otherwise H-covered Si(001)-(2×1) with SB steps (rebonded), reaction Ge2H6(g) → GeH3* + GeH3* (dissociative adsorption) at the two atoms of the upper terrace's last dimer (bare Si and bare Si), surface supercell of 4.73 nm²
functional: r2SCAN+rVV10
remark: not checked against measurements; other bonds change too; the product isn't quite the equation's
reaction energy (from the separated reactants to the product): -1.21 eV

amorphous SiO2 with 4.1 OH/nm², reaction O-H* + MoCl5 → O-MoCl4* + HCl at a full inhibitor layer of tris(dimethylamino)(methyl)silane (bound by SiMe(NMe2)3 + H* → SiC5H15N2* + C2H7N; 1.4 per nm²), supercell area of 1.45 nm²
functional: optB88-vdW//r2SCAN+rVV10
remark: not checked against measurements; one patch of a glass that a learned potential made; the slab has a lower form
reaction energy (from the separated reactants to the separated products): -0.36 eV

otherwise H-covered 4H-SiC(000-1) with bilayer steps, reaction SiH3* → SiH2* + H* (decomposition of an adsorbed fragment; the group's H moves to a surface Si atom that is two bonds from its site) at two neighbouring atoms of a step's edge (Si-SiH3 and bare Si), 2.62 nm² cell
functional: HSE06-D3(BJ)//r2SCAN+rVV10
remark: not checked against measurements
reaction energy: -0.17 eV

reaction Al(iPr-amd)Cl* → Al(iPr-amd)* + Cl* on Al/Co-terminated CoAl(110), iPr-amd: N,N'-diisopropylacetamidinate
functional: rev-vdW-DF2
remark: this method puts whole depositions too far uphill; the program warned about an electronic state
reaction energy (each species adsorbed separately): -0.14 eV

otherwise H-covered Ge(001)-2×1, with one C atom as the first atom's partner in its dimer, reaction Cl* + H* → HCl(g) (recombinative desorption) at neighbouring atoms of two dimers in one row (Ge-Cl and Ge-H), 2.56 nm² cell
functional: HSE06-D3(BJ)//r2SCAN+rVV10
remark: not checked against measurements
reaction energy (to the separated products): 2.43 eV

bare W(110), reaction BuPO3H2 → C4H10O3P* + H* (by C-H scission; BuPO3H2 = butylphosphonic acid), 1.13 nm² cell
functional: r2SCAN+rVV10
remark: not checked against measurements
reaction energy (from the separated reactants to the adsorbed products, with the surface annealed): -2.58 eV

HCHO_ad → HCO_ad + H_ad on PtSi (011) (Si-terminated, axes b < a < c)
functional: optB88-vdW//rev-vdW-DF2
remark: not checked against measurements
reaction energy (each species adsorbed separately): 0.55 eV

the reaction NH3* → NH2* + H* on Mo(110) precovered with 7.1 F per nm², 1.12 nm² cell
functional: r2SCAN+rVV10//rev-vdW-DF2
remark: not checked against measurements
reaction energy (each species adsorbed separately): -0.50 eV

fluorinated rutile GeO2(110), with 5.6 terminal F and 5.6 bridging F per nm², etch step *GeF2 + HCl(g) → *GeF2-Cl + H (on 1 O) (HCl splitting its H-Cl bond), at a site with one Ge that starts bonded to O at 1.84, O at 1.84, O at 1.86, O at 1.86, F at 1.92 and F at 1.92 Å, 1.07 nm² cell
functional: RPBE//r2SCAN+rVV10
remark: not checked against measurements; other bonds change too; sensitive to the slab's thickness; the product isn't quite the equation's
reaction energy (from the separated reactants to the product): 2.83 eV

amorphous hydrogenated silicon carbonitride (a-SiCN:H) containing 39 at.% hydrogen (Si36N22C28H54 model), reaction Si-N + HBr → Si-Br + H-N of one molecule with one Si-N bond, 3 typical bonds, averaged
functional: PBE0-D3(BJ) on r2SCAN+rVV10 geometries
remark: the same calculation in r2SCAN+rVV10 missed its lab check on reaction energies; the glass is a bond-switching model; many such bonds gave no path
reaction energy (from the free gas and the empty glass, negative if favourable): -0.40 eV

dissociation step *NH2NH → *NH2 + *NH on the (211) facet of Rh
functional: r2SCAN+rVV10//rev-vdW-DF2
remark: not checked against measurements; the slab's lower magnetic state isn't used
reaction energy (each species adsorbed separately): -1.63 eV

a-SiN:H ([H] = 20 at.%, cell composition Si44N62H26), reaction Si-H + HF → Si-F + H2 of one molecule with one Si-H bond, 3 typical bonds, averaged
functional: rev-vdW-DF2 on r2SCAN+rVV10 geometries
remark: the same calculation in r2SCAN+rVV10 missed its lab check on reaction energies; the glass is a bond-switching model
reaction energy (from the free gas and the empty glass, with the by-product removed to the gas, negative if favourable): -1.35 eV

Al(N(CH3)2)3F → Al(N(CH3)2)3 + F (all species adsorbed, Al3Ta(110), Al termination)
functional: RPBE//rev-vdW-DF2
remark: this method puts whole depositions too far uphill
reaction energy (each species adsorbed separately): -0.29 eV

amorphous HfO2 with 6.7 OH per nm², reaction PhPO3H2 → C6H6O3P* + H* (by O-H scission; PhPO3H2 = phenylphosphonic acid), 1.19 nm² cell
functional: HSE06-D3(BJ)//r2SCAN+rVV10
remark: not checked against measurements; one patch of a glass that a learned potential made
reaction energy (from the separated reactants to the adsorbed products): -2.70 eV

the reaction Ti(N(CH3)2)* → Ti(CH3NCH2)* + H* on Si/Ti-terminated Ti5Si3(0001)
functional: RPBE//rev-vdW-DF2
remark: this method puts whole depositions too far uphill; the program warned about an electronic state; its magnetic state may differ from rev-vdW-DF2's
reaction energy (each species adsorbed separately): -1.38 eV

non-crystalline Si2N2O, reaction Si-O + H2O → Si-OH + H-O of one molecule with one Si-O bond, one bond chosen as representative, 1.64 Å long, coordination 1 O + 3 N at the attacked Si and 2 Si at the leaving O, angle at that O 114°
functional: rev-vdW-DF2 on r2SCAN+rVV10 geometries
remark: the same calculation in r2SCAN+rVV10 missed its lab check on reaction energies; a learned potential made the glass; other bonds change too; the attacked bond doesn't fully break
reaction energy (from the free gas and the empty glass, negative if favourable): 1.23 eV